DFT results

* (210) monoclinic SrGa2As2 surface in P2/m: r2SCAN+rVV10 ionization potential 3.7 eV
* trigonal WSe11F72 in P-3: optB86b-vdW net magnetic moment 0.0 μB per atom